Relaxed structures from a DFT study of these cases:
- tetrakis(dimethylamido)hafnium adsorbed on a full inhibitor layer of butyltrihydroxysilane (bound by Si(nBu)(OH)3 → SiC4H11O3* + ½ H2; 5.1 per nm²) on bare Ru(0001)
- the reaction [C4H11O3Si]H* + Hf(NMe2)4 → [C4H11O3Si]Hf(NMe2)3* + HNMe2 (Hf(NMe2)4 = tetrakis(dimethylamido)hafnium) at a full inhibitor layer of butyltrihydroxysilane (bound by Si(nBu)(OH)3 → SiC4H11O3* + ½ H2; 5.1 per nm²) on bare Ru(0001)
- the reaction Hf(NMe2)4 → C8H23HfN4* + H* (by C-H scission; Hf(NMe2)4 = tetrakis(dimethylamido)hafnium) at a full inhibitor layer of butyltrihydroxysilane (bound by Si(nBu)(OH)3 → SiC4H11O3* + ½ H2; 5.1 per nm²) on bare Ru(0001)
- the reaction Hf(NMe2)4 → Hf(NMe2)3* + NMe2* (Hf(NMe2)4 = tetrakis(dimethylamido)hafnium) at a full inhibitor layer of butyltrihydroxysilane (bound by Si(nBu)(OH)3 → SiC4H11O3* + ½ H2; 5.1 per nm²) on bare Ru(0001)
- tetrakis(dimethylamido)hafnium adsorbed on a full inhibitor layer of butyltrihydroxysilane (bound by Si(nBu)(OH)3 → SiC4H11O3* + ½ H2; 5.1 per nm²), less one molecule per cell, on bare Ru(0001)
- the reaction [C4H10O3Si]H* + Hf(NMe2)4 → [C4H10O3Si]Hf(NMe2)3* + HNMe2 (Hf(NMe2)4 = tetrakis(dimethylamido)hafnium) at a full inhibitor layer of butyltrihydroxysilane (bound by Si(nBu)(OH)3 → SiC4H11O3* + ½ H2; 5.1 per nm²), less one molecule per cell, on bare Ru(0001)
- the reaction Hf(NMe2)4 → C8H23HfN4* + H* (by C-H scission; Hf(NMe2)4 = tetrakis(dimethylamido)hafnium) at a full inhibitor layer of butyltrihydroxysilane (bound by Si(nBu)(OH)3 → SiC4H11O3* + ½ H2; 5.1 per nm²), less one molecule per cell, on bare Ru(0001)
- the reaction Hf(NMe2)4 → Hf(NMe2)3* + NMe2* (Hf(NMe2)4 = tetrakis(dimethylamido)hafnium) at a full inhibitor layer of butyltrihydroxysilane (bound by Si(nBu)(OH)3 → SiC4H11O3* + ½ H2; 5.1 per nm²), less one molecule per cell, on bare Ru(0001)

They can include metastable forms and reference structures, such as a clean host or a free molecule. Learned potentials proposed many of the starting structures, and made any amorphous part.

A slab (C40H112HfN4O24Ru100Si8), relaxed in r2SCAN+rVV10 with the first 50 atoms held:
289
Lattice="13.485 0 0 -6.7425 11.6784 0 0 0 35" pbc="T T F"
Ru 0 1.557 6
Ru 2.697 1.557 6
Ru 5.394 1.557 6
Ru 8.091 1.557 6
Ru 10.788 1.557 6
Ru -1.349 3.893 6
Ru 1.348 3.893 6
Ru 4.045 3.893 6
Ru 6.742 3.893 6
Ru 9.439 3.893 6
Ru -2.697 6.229 6
Ru 0 6.229 6
Ru 2.697 6.229 6
Ru 5.394 6.229 6
Ru 8.091 6.229 6
Ru -4.046 8.564 6
Ru -1.349 8.564 6
Ru 1.348 8.564 6
Ru 4.045 8.564 6
Ru 6.742 8.564 6
Ru -5.394 10.9 6
Ru -2.697 10.9 6
Ru 0 10.9 6
Ru 2.697 10.9 6
Ru 5.394 10.9 6
Ru 1.348 0.779 8.126
Ru 4.045 0.779 8.126
Ru 6.742 0.779 8.126
Ru 9.439 0.779 8.126
Ru 12.136 0.779 8.126
Ru 0 3.114 8.126
Ru 2.697 3.114 8.126
Ru 5.394 3.114 8.126
Ru 8.091 3.114 8.126
Ru 10.788 3.114 8.126
Ru -1.349 5.45 8.126
Ru 1.348 5.45 8.126
Ru 4.045 5.45 8.126
Ru 6.742 5.45 8.126
Ru 9.439 5.45 8.126
Ru -2.697 7.786 8.126
Ru 0 7.786 8.126
Ru 2.697 7.786 8.126
Ru 5.394 7.786 8.126
Ru 8.091 7.786 8.126
Ru -4.046 10.121 8.126
Ru -1.349 10.121 8.126
Ru 1.348 10.121 8.126
Ru 4.045 10.121 8.126
Ru 6.742 10.121 8.126
Ru 2.695 1.545 10.248
Ru 10.791 1.557 10.243
Ru 4.036 3.894 10.237
Ru 2.695 6.234 10.248
Ru 5.399 6.228 10.229
Ru 5.398 10.902 10.249
Ru 5.39 1.549 10.256
Ru -0.001 1.556 10.263
Ru 8.086 1.56 10.261
Ru -1.343 3.897 10.265
Ru 1.345 3.879 10.257
Ru 6.744 3.892 10.255
Ru 9.44 3.895 10.263
Ru -2.694 6.221 10.259
Ru 0 6.223 10.266
Ru 8.086 6.23 10.26
Ru -4.046 8.568 10.263
Ru -1.335 8.566 10.266
Ru 1.352 8.561 10.263
Ru 4.049 8.57 10.253
Ru 6.748 8.57 10.255
Ru -5.388 10.91 10.282
Ru -2.691 10.896 10.269
Ru 0.003 10.903 10.261
Ru 2.702 10.898 10.254
Ru 4.029 5.433 12.237
Ru 1.328 0.808 12.343
Ru 4.049 0.778 12.308
Ru 6.735 0.79 12.302
Ru 9.445 0.785 12.285
Ru 12.144 0.779 12.252
Ru -0.011 3.103 12.327
Ru 2.704 3.126 12.253
Ru 5.347 3.126 12.265
Ru 8.097 3.122 12.294
Ru 10.796 3.094 12.29
Ru 1.39 5.413 12.291
Ru 6.703 5.428 12.296
Ru -1.357 5.453 12.307
Ru 9.422 5.465 12.303
Ru -2.68 7.778 12.274
Ru 0.032 7.761 12.313
Ru 2.725 7.775 12.29
Ru 5.395 7.76 12.277
Ru 8.077 7.794 12.29
Ru -4.026 10.12 12.314
Ru -1.314 10.118 12.311
Ru 1.363 10.117 12.283
Ru 4.054 10.141 12.297
Ru 6.738 10.147 12.309
O 4.035 0.837 14.428
O 10.759 3.04 14.412
O 5.134 3.21 14.428
O 6.528 5.218 14.396
O -2.603 7.725 14.42
O 2.914 7.693 14.381
O 8.04 7.901 14.418
O -1.161 10.05 14.4
O 1.389 10.168 14.445
O 4.068 10.262 14.397
O 9.398 0.789 14.518
O 6.663 1.003 14.544
O 1.609 1.161 14.523
O -1.45 5.516 14.457
O 5.369 7.685 14.457
O -3.864 9.878 14.546
O 6.55 10.037 14.497
H 2.642 1.023 14.572
H 9.311 3.142 14.589
O 8.28 3.236 14.56
O -0.137 3.3 14.6
H 5.695 4.087 14.569
H 2.579 4.891 14.572
O 9.193 5.633 14.574
H 8.951 6.606 14.631
O 0.242 7.416 14.622
H 4.365 7.801 14.634
H -4.514 9.087 14.55
H 5.57 10.302 14.593
H 10.113 1.434 14.732
H 7.457 1.548 14.718
H 0.602 3.929 14.735
O 1.702 5.3 14.687
H -0.396 6.632 14.661
H -2.209 6.821 14.651
H 0.404 10.228 14.671
H 12.477 0.815 14.886
Si -2.377 9.247 15.045
Si 5.227 1.686 15.069
Si -1.596 4.008 15.057
Si 7.887 4.761 15.103
Si 1.739 6.944 15.14
Si 6.672 8.474 15.063
Si 2.749 10.881 15.056
O 12.752 0.792 15.815
H -4.713 10.753 15.889
Si 0.894 0.93 15.995
O -5.126 11.27 16.608
C 5.191 1.902 16.918
H 9.813 2.815 16.923
C -1.916 4.088 16.891
H 5.53 4.44 16.893
C 6.898 8.52 16.897
C -2.364 9.185 16.895
C 2.769 10.791 16.903
C 7.664 4.802 16.955
C 1.958 7.002 16.977
H -3.884 7.628 17.006
H 7.812 9.113 17.009
H 4.542 2.775 17.068
H 0.826 3.178 17.067
H -2.45 5.034 17.056
H 5.928 6.105 17.086
H 3.324 9.876 17.13
H 0.739 10.07 17.133
H 6.188 2.236 17.24
H 2.697 6.226 17.22
H -2.902 10.081 17.218
C 1.213 2.19 17.327
H 7.144 7.53 17.287
H 2.428 7.95 17.258
H -1.34 9.319 17.257
H 5.54 10.142 17.295
H 3.399 11.601 17.29
H 11.289 2 17.367
H 7.974 3.836 17.373
C 6.227 5.104 17.406
H 8.359 5.531 17.389
H 0.088 5.972 17.35
H 3.711 0.448 17.495
H 2.296 2.3 17.462
C 10.746 2.942 17.486
H -0.982 4.182 17.455
H 7.697 0.056 17.629
H -2.307 7.129 17.578
C -3.009 7.971 17.572
C 1.433 10.748 17.646
H 0.055 7.674 17.732
C 5.822 9.185 17.747
C 4.688 0.797 17.843
C 0.685 6.779 17.793
H 4.916 8.564 17.769
H -1.386 11.612 17.807
H -0.492 1.543 18.501
C 0.586 1.695 18.641
H 3.884 4.67 18.827
H 0.993 0.707 18.882
C 6.031 4.964 18.911
C 10.417 3.183 18.953
H 9.864 4.126 19.045
C -3.44 8.301 18.997
H -4.15 9.135 18.956
H 8.681 1.883 19.053
H 4.368 6.341 19.118
H 2.089 9.286 19.06
H 7.206 10.061 19.11
C 1.618 10.276 19.085
H 6.283 3.939 19.21
H 8.578 6.728 19.172
C 6.305 9.44 19.17
C 4.551 1.28 19.285
H 4.001 2.229 19.285
C 4.612 5.3 19.347
H 1.551 5.523 19.299
C 0.949 6.437 19.254
H 6.741 5.614 19.436
H -0.415 9.586 19.399
H 10.192 1.118 19.546
H 11.353 3.329 19.507
C 9.624 2.051 19.584
H 0.353 3.6 19.601
H -0.978 5.499 19.578
H 6.618 8.49 19.621
H -2.574 8.681 19.554
H 2.336 10.93 19.587
H 4.945 11.064 19.59
H 5.545 1.517 19.688
C -4.06 7.128 19.734
H 1.56 7.224 19.711
H 2.839 0.06 19.802
C 0.795 2.624 19.829
H -3.34 6.316 19.87
C 0.333 10.214 19.892
H 1.868 2.8 19.968
C -0.339 6.256 20.041
C 5.268 10.123 20.046
H -0.1 11.209 20.011
H -0.91 7.187 20.071
C 3.837 0.284 20.189
H 4.382 9.497 20.174
H -2.365 11.016 20.25
H 4.469 5.152 20.42
H 9.386 2.254 20.63
H 9.055 7.412 20.723
H 0.504 9.804 20.89
H -0.885 1.898 20.996
H 5.663 10.353 21.038
C 0.19 2.069 21.111
H 8.667 4.721 21.139
H -0.15 5.946 21.071
H 3.723 0.672 21.204
H -5.272 9.699 21.254
H 0.647 1.11 21.372
H -2.396 4.558 21.586
H 6.44 7.938 21.923
H -2.253 8.04 21.937
H 0.33 2.748 21.954
C 8.516 4.82 22.226
C -5.021 9.743 22.325
H 7.61 5.418 22.37
H -3.962 10.002 22.404
H 8.312 3.811 22.62
H -0.621 7.942 22.6
H -1.491 9.492 22.606
C -2.624 4.662 22.658
C -1.608 8.406 22.75
H -5.601 10.572 22.758
N 9.655 5.429 22.878
C 6.787 8.141 22.949
N 8.19 8.494 23
H 10.776 3.642 23.067
H -1.767 5.142 23.137
H 6.153 8.946 23.353
H 6.588 7.246 23.55
Hf -3.99 7.198 23.89
N -2.173 8.078 24.044
H -0.335 8.032 25.083
C -1.33 8.501 25.136
H -1.172 9.59 25.129
N 8.785 6.765 25.746
H 9.366 4.751 25.805
H 8.016 8.705 26.001
H -1.783 8.229 26.09
C 8.833 5.483 26.416
C 8.067 7.75 26.532
H 7.825 5.089 26.613
H 7.035 7.429 26.742
H 9.347 5.553 27.386
H 8.554 7.929 27.502

A slab (C40H112HfN4O24Ru100Si8), relaxed in r2SCAN+rVV10 with the first 50 atoms held:
289
Lattice="13.485 0 0 -6.7425 11.6784 0 0 0 35" pbc="T T F"
Ru 0 1.557 6
Ru 2.697 1.557 6
Ru 5.394 1.557 6
Ru 8.091 1.557 6
Ru 10.788 1.557 6
Ru -1.349 3.893 6
Ru 1.348 3.893 6
Ru 4.045 3.893 6
Ru 6.742 3.893 6
Ru 9.439 3.893 6
Ru -2.697 6.229 6
Ru 0 6.229 6
Ru 2.697 6.229 6
Ru 5.394 6.229 6
Ru 8.091 6.229 6
Ru -4.046 8.564 6
Ru -1.349 8.564 6
Ru 1.348 8.564 6
Ru 4.045 8.564 6
Ru 6.742 8.564 6
Ru -5.394 10.9 6
Ru -2.697 10.9 6
Ru 0 10.9 6
Ru 2.697 10.9 6
Ru 5.394 10.9 6
Ru 1.348 0.779 8.126
Ru 4.045 0.779 8.126
Ru 6.742 0.779 8.126
Ru 9.439 0.779 8.126
Ru 12.136 0.779 8.126
Ru 0 3.114 8.126
Ru 2.697 3.114 8.126
Ru 5.394 3.114 8.126
Ru 8.091 3.114 8.126
Ru 10.788 3.114 8.126
Ru -1.349 5.45 8.126
Ru 1.348 5.45 8.126
Ru 4.045 5.45 8.126
Ru 6.742 5.45 8.126
Ru 9.439 5.45 8.126
Ru -2.697 7.786 8.126
Ru 0 7.786 8.126
Ru 2.697 7.786 8.126
Ru 5.394 7.786 8.126
Ru 8.091 7.786 8.126
Ru -4.046 10.121 8.126
Ru -1.349 10.121 8.126
Ru 1.348 10.121 8.126
Ru 4.045 10.121 8.126
Ru 6.742 10.121 8.126
Ru 10.792 1.556 10.245
Ru -0.004 6.222 10.245
Ru 2.701 6.23 10.249
Ru -1.348 8.57 10.243
Ru 1.352 8.566 10.244
Ru 5.386 1.55 10.262
Ru 0.007 1.551 10.256
Ru 2.695 1.551 10.258
Ru 8.088 1.558 10.259
Ru -1.342 3.888 10.259
Ru 1.345 3.887 10.26
Ru 4.042 3.9 10.252
Ru 6.742 3.895 10.251
Ru 9.444 3.898 10.258
Ru -2.696 6.22 10.256
Ru 5.387 6.23 10.26
Ru 8.089 6.236 10.262
Ru -4.046 8.571 10.267
Ru 4.048 8.563 10.251
Ru 6.742 8.572 10.268
Ru -5.388 10.896 10.279
Ru -2.698 10.907 10.272
Ru 0.009 10.905 10.261
Ru 2.694 10.899 10.253
Ru 5.402 10.901 10.257
Ru 0.021 7.786 12.244
Ru 1.336 0.782 12.286
Ru 4.022 0.78 12.337
Ru 6.741 0.791 12.301
Ru 9.447 0.778 12.286
Ru 12.165 0.777 12.26
Ru 0.014 3.078 12.332
Ru 2.681 3.091 12.27
Ru 5.384 3.12 12.275
Ru 8.097 3.128 12.285
Ru 10.789 3.092 12.288
Ru -1.337 5.444 12.295
Ru 4.008 5.445 12.319
Ru 6.725 5.449 12.284
Ru 1.35 5.459 12.271
Ru 9.433 5.467 12.303
Ru -2.656 7.768 12.276
Ru 2.689 7.785 12.26
Ru 5.376 7.779 12.31
Ru 8.098 7.81 12.3
Ru -4.01 10.128 12.334
Ru -1.313 10.117 12.283
Ru 1.364 10.101 12.311
Ru 4.041 10.115 12.275
Ru 6.724 10.158 12.35
O 6.641 5.447 14.338
O 4.059 0.801 14.444
O 10.688 3.046 14.41
O 5.303 3.169 14.409
O 3.854 5.164 14.399
O -1.283 5.42 14.44
O 1.294 5.598 14.384
O -2.353 7.648 14.442
O 8.164 7.973 14.428
O -1.078 10.029 14.437
O 1.38 10.117 14.449
O 3.995 10.095 14.42
O 9.462 0.732 14.501
O 6.695 0.987 14.529
O 8.24 3.254 14.506
O 5.496 7.654 14.524
O 6.486 10.071 14.518
O -0.198 3.105 14.563
H 9.285 3.152 14.56
H 4.694 4.001 14.584
H 0.331 5.557 14.636
O 9.281 5.592 14.556
H 9.104 6.565 14.642
H -1.905 6.736 14.633
H 5.74 6.675 14.602
H -4.409 9.011 14.583
O -3.703 9.806 14.615
H -0.048 10.074 14.623
H 4.995 10.171 14.633
H 10.155 1.391 14.742
H 7.464 1.57 14.694
H -0.176 2.168 14.868
Si -1.58 3.928 15.032
H 2.829 1.38 15.089
Si 5.258 1.656 15.072
Si 7.893 4.789 15.061
Si 6.782 8.569 15.073
Si -2.264 9.146 15.117
Si 2.674 10.834 15.071
H 6.457 11.515 15.287
Si 2.621 5.474 15.398
O 2.086 1.831 15.619
H 2.76 7.866 15.551
O -0.287 0.677 15.825
H -4.418 10.749 15.959
H 2.285 3.374 16.121
C 2.652 7.081 16.311
O 2.409 4.286 16.483
Si 1.173 0.875 16.581
H 0.491 6.931 16.605
O -4.821 11.118 16.771
C 5.226 1.921 16.91
C -1.826 4.064 16.862
H 5.572 4.482 16.858
C 7.718 4.793 16.914
H 3.538 7.148 16.95
C 7.003 8.51 16.913
C 2.809 10.775 16.91
H 10.03 2.651 17.026
H 4.537 2.769 17.03
H -2.447 4.961 16.995
C -2.134 9.07 16.95
C 1.377 7.295 17.149
H -3.851 7.731 17.064
H 7.881 9.128 17.119
H 3.172 9.764 17.129
H 6.213 2.31 17.195
H 6.017 6.116 17.187
H 7.293 7.49 17.183
H 3.616 11.446 17.234
H 8.043 3.814 17.291
H 8.426 5.51 17.348
H 1.204 8.367 17.295
H -1.082 9.027 17.254
H -2.515 10.026 17.32
H 0.683 10.534 17.263
H -0.871 4.296 17.352
C 6.296 5.083 17.412
H 3.851 0.393 17.547
H 11.586 1.983 17.466
C 10.968 2.885 17.548
H -2.338 7.007 17.554
C -2.921 7.932 17.609
H 4.937 8.458 17.564
H 5.669 10.049 17.617
H 8.043 0.419 17.743
C 1.543 11.027 17.733
C 5.866 8.986 17.809
H 5.523 0.02 17.904
C 4.791 0.832 17.886
H 0.414 2.644 18.074
C 0.939 1.693 18.22
H 1.66 5.55 18.372
C 1.441 6.612 18.513
H 1.94 1.977 18.569
H 3.965 4.667 18.798
H -0.69 6.336 18.815
C 6.124 4.83 18.904
H 12.681 0.675 19.006
C 10.668 3.183 19.01
H 6.337 3.775 19.112
H 10.069 4.1 19.067
H 2.289 7.027 19.07
C -3.262 8.251 19.059
H -3.934 9.118 19.07
H 1.95 9.44 19.105
C 1.712 10.508 19.156
C 0.238 0.86 19.296
C 4.59 1.365 19.303
H 8.962 1.876 19.285
H 3.981 2.275 19.256
H 4.543 6.259 19.272
H 8.7 6.728 19.266
C 0.168 6.776 19.33
C 6.162 8.791 19.292
C 4.727 5.187 19.386
H -6.038 11.548 19.364
H -1.873 3.408 19.519
H 6.875 5.402 19.462
H 6.377 7.732 19.477
H -0.059 7.832 19.509
H 10.516 1.123 19.647
H -2.351 8.57 19.58
H 7.081 9.332 19.55
H -0.376 10.208 19.635
H 2.587 10.984 19.606
H 5.553 1.68 19.721
C 9.948 2.053 19.725
H 2.946 0.06 19.83
C -3.894 7.081 19.793
H -3.194 6.243 19.862
H 4.104 8.685 19.957
H 4.792 10.306 20.002
C 0.501 10.716 20.044
H 6.996 0.097 20.139
C 3.924 0.351 20.223
C 5.014 9.251 20.176
H 0.252 6.286 20.302
H -2.225 11.118 20.311
H 4.58 4.935 20.438
H -0.157 2.522 20.607
C 0.278 1.517 20.673
H 9.805 2.269 20.785
H -4.192 7.346 20.811
H 1.327 1.662 20.957
H 0.675 10.323 21.048
H 3.777 0.751 21.229
H 5.236 9.13 21.238
H 8.992 4.678 21.311
H -1.997 4.574 21.444
H -4.652 9.667 21.373
H 11.977 0.625 21.526
C 13.044 0.708 21.743
H 6.705 11.372 21.8
H -1.653 7.695 21.895
H 7.061 8.013 22.103
C 8.981 4.728 22.411
H -0.782 9.143 22.42
C -4.281 9.672 22.412
H -3.2 9.824 22.374
C -2.116 4.586 22.539
H 0.003 7.551 22.49
C -0.949 8.08 22.65
H -0.337 1.165 22.729
H 8.099 5.309 22.7
H 8.835 3.702 22.783
H 11.327 3.536 22.869
N 10.19 5.32 22.943
H -4.724 10.552 22.904
H -1.216 5.033 22.968
C 7.452 8.203 23.115
N -4.607 8.449 23.108
H 6.895 9.06 23.526
H 7.208 7.334 23.736
Hf -3.325 7.094 23.95
N -1.465 7.882 23.99
H -0.316 9.396 24.911
H 0.407 7.782 24.964
C -0.548 8.326 25.012
N 9.486 6.717 25.831
H 9.68 4.631 25.861
H -0.979 8.164 26.001
H -4.38 8.766 26.118
C 9.332 5.444 26.501
C -4.477 7.815 26.649
H 8.28 5.247 26.761
H 7.947 7.692 26.916
H 9.906 5.408 27.438
H -3.912 7.897 27.589

A slab (C32H88O24Ru100Si8), relaxed in r2SCAN+rVV10 with the first 50 atoms held:
252
Lattice="13.485 0 0 -6.7425 11.6784 0 0 0 30" pbc="T T F"
Ru 0 1.557 6
Ru 2.697 1.557 6
Ru 5.394 1.557 6
Ru 8.091 1.557 6
Ru 10.788 1.557 6
Ru -1.349 3.893 6
Ru 1.348 3.893 6
Ru 4.045 3.893 6
Ru 6.742 3.893 6
Ru 9.439 3.893 6
Ru -2.697 6.229 6
Ru 0 6.229 6
Ru 2.697 6.229 6
Ru 5.394 6.229 6
Ru 8.091 6.229 6
Ru -4.046 8.564 6
Ru -1.349 8.564 6
Ru 1.348 8.564 6
Ru 4.045 8.564 6
Ru 6.742 8.564 6
Ru -5.394 10.9 6
Ru -2.697 10.9 6
Ru 0 10.9 6
Ru 2.697 10.9 6
Ru 5.394 10.9 6
Ru 1.348 0.779 8.126
Ru 4.045 0.779 8.126
Ru 6.742 0.779 8.126
Ru 9.439 0.779 8.126
Ru 12.136 0.779 8.126
Ru 0 3.114 8.126
Ru 2.697 3.114 8.126
Ru 5.394 3.114 8.126
Ru 8.091 3.114 8.126
Ru 10.788 3.114 8.126
Ru -1.349 5.45 8.126
Ru 1.348 5.45 8.126
Ru 4.045 5.45 8.126
Ru 6.742 5.45 8.126
Ru 9.439 5.45 8.126
Ru -2.697 7.786 8.126
Ru 0 7.786 8.126
Ru 2.697 7.786 8.126
Ru 5.394 7.786 8.126
Ru 8.091 7.786 8.126
Ru -4.046 10.121 8.126
Ru -1.349 10.121 8.126
Ru 1.348 10.121 8.126
Ru 4.045 10.121 8.126
Ru 6.742 10.121 8.126
Ru 10.792 1.557 10.245
Ru -0.005 6.222 10.245
Ru 2.702 6.23 10.249
Ru -1.348 8.57 10.244
Ru 1.353 8.567 10.245
Ru 5.386 1.549 10.262
Ru 0.007 1.551 10.256
Ru 2.695 1.55 10.258
Ru 8.089 1.558 10.259
Ru -1.342 3.888 10.259
Ru 1.345 3.887 10.26
Ru 4.042 3.9 10.251
Ru 6.742 3.895 10.25
Ru 9.445 3.897 10.259
Ru -2.696 6.221 10.256
Ru 5.386 6.23 10.26
Ru 8.089 6.237 10.261
Ru -4.046 8.57 10.267
Ru 4.047 8.564 10.251
Ru 6.742 8.572 10.267
Ru -5.388 10.897 10.28
Ru -2.697 10.907 10.273
Ru 0.009 10.904 10.261
Ru 2.694 10.899 10.254
Ru 5.402 10.901 10.257
Ru 0.022 7.785 12.244
Ru 1.337 0.783 12.287
Ru 4.023 0.781 12.337
Ru 6.741 0.791 12.301
Ru 9.446 0.778 12.286
Ru 12.166 0.778 12.26
Ru 0.014 3.079 12.333
Ru 2.681 3.091 12.269
Ru 5.385 3.12 12.274
Ru 8.099 3.128 12.284
Ru 10.789 3.093 12.29
Ru -1.337 5.444 12.295
Ru 4.008 5.446 12.318
Ru 6.725 5.449 12.282
Ru 1.351 5.46 12.271
Ru 9.434 5.467 12.303
Ru -2.655 7.768 12.277
Ru 2.69 7.784 12.26
Ru 5.376 7.779 12.309
Ru 8.098 7.811 12.3
Ru -4.01 10.129 12.334
Ru -1.312 10.116 12.285
Ru 1.364 10.102 12.313
Ru 4.04 10.115 12.276
Ru 6.724 10.158 12.35
O 6.641 5.448 14.336
O 4.062 0.8 14.443
O 10.687 3.048 14.416
O 5.304 3.168 14.408
O 3.854 5.158 14.396
O -1.282 5.421 14.442
O 1.294 5.6 14.383
O -2.356 7.646 14.443
O 8.162 7.974 14.429
O -1.079 10.025 14.441
O 3.994 10.095 14.421
O 9.461 0.733 14.501
O 6.697 0.987 14.529
O 8.241 3.255 14.505
O 5.495 7.655 14.523
O 1.38 10.117 14.453
O 6.485 10.073 14.517
O -0.2 3.108 14.566
H 9.287 3.153 14.562
H 4.693 4.001 14.581
H 0.33 5.557 14.634
O 9.281 5.593 14.555
H 9.104 6.567 14.642
H -1.905 6.734 14.633
H 5.741 6.676 14.6
H -4.411 9.011 14.585
O -3.703 9.805 14.616
H -0.049 10.071 14.627
H 4.992 10.173 14.634
H 10.154 1.392 14.742
H 7.466 1.571 14.693
H -0.182 2.169 14.864
Si -1.581 3.931 15.038
H 2.835 1.38 15.078
Si 5.261 1.656 15.071
Si 7.893 4.79 15.057
Si 6.78 8.571 15.073
Si -2.266 9.143 15.119
Si 2.673 10.835 15.073
H 6.456 11.512 15.281
Si 2.622 5.475 15.394
H 2.78 7.865 15.532
O 2.086 1.834 15.6
O -0.288 0.677 15.817
H -4.416 10.75 15.951
H 2.282 3.378 16.116
C 2.665 7.086 16.296
O 2.407 4.289 16.481
Si 1.175 0.879 16.565
H 0.505 6.954 16.591
H 5.568 4.485 16.838
O -4.819 11.124 16.762
C 5.226 1.921 16.909
C -1.822 4.08 16.871
C 7.714 4.795 16.909
H 3.552 7.152 16.935
C 7.003 8.513 16.914
C 2.817 10.783 16.913
H 4.538 2.77 17.029
H -2.443 4.979 16.993
C -2.138 9.068 16.954
H 10.042 2.661 17.051
C 1.393 7.315 17.133
H -3.86 7.737 17.089
H 7.883 9.13 17.114
H 3.184 9.773 17.134
H 6.213 2.31 17.196
H 6.012 6.118 17.173
H 7.295 7.493 17.179
H 3.624 11.458 17.23
H 8.037 3.817 17.289
H 8.418 5.514 17.347
H 1.226 8.389 17.269
H -1.085 9.025 17.256
H -2.517 10.026 17.32
H 0.693 10.543 17.268
H -0.866 4.319 17.354
C 6.288 5.084 17.398
H 3.849 0.394 17.542
H 11.597 2.012 17.517
C 10.974 2.911 17.577
H -2.346 7.007 17.565
C -2.924 7.935 17.624
H 4.944 8.459 17.591
H 5.678 10.049 17.645
C 1.554 11.035 17.739
H 8.053 0.426 17.752
C 5.876 8.985 17.827
H 5.521 0.019 17.9
C 4.79 0.832 17.883
H 0.417 2.654 18.054
C 0.944 1.704 18.201
H 1.663 5.579 18.371
H 1.946 1.992 18.543
C 1.452 6.644 18.502
H 3.948 4.678 18.772
H -0.675 6.367 18.818
C 6.107 4.828 18.887
H 12.693 0.692 19.005
C 10.653 3.232 19.031
H 6.31 3.771 19.093
H 10.042 4.141 19.064
H 2.305 7.057 19.053
C -3.244 8.261 19.078
H -3.906 9.135 19.093
H 1.966 9.445 19.108
H 4.533 6.267 19.244
C 1.716 10.511 19.162
C 0.254 0.871 19.282
C 4.589 1.363 19.301
H 8.958 1.908 19.289
H 3.983 2.275 19.253
C 0.182 6.829 19.316
H 8.705 6.755 19.316
C 6.2 8.774 19.302
H -6.026 11.557 19.342
C 4.709 5.195 19.362
H 6.859 5.392 19.451
H 6.421 7.713 19.467
H -0.049 7.889 19.456
H 7.122 9.313 19.547
H -1.899 3.475 19.553
H -2.323 8.569 19.585
H -0.384 10.219 19.58
H 2.58 10.995 19.626
H 10.511 1.178 19.699
H 5.552 1.674 19.721
C 9.931 2.104 19.749
H 2.942 0.06 19.821
C -3.88 7.103 19.828
H -3.19 6.259 19.899
H 4.158 8.652 20.017
C 0.487 10.702 20.031
H 4.846 10.273 20.079
H 6.99 0.082 20.152
C 3.917 0.352 20.22
C 5.074 9.214 20.223
H 0.27 6.376 20.306
H -2.232 11.121 20.318
H 4.556 4.947 20.414
H -0.143 2.522 20.602
C 0.315 1.529 20.657
H 9.76 2.333 20.803
H -4.167 7.386 20.843
H 1.367 1.696 20.914
H 0.627 10.274 21.026
H 3.763 0.759 21.222
H 5.326 9.068 21.275
H 12.066 0.569 21.543
C -0.354 0.704 21.747
H 6.838 11.389 21.816
H -0.261 1.181 22.724
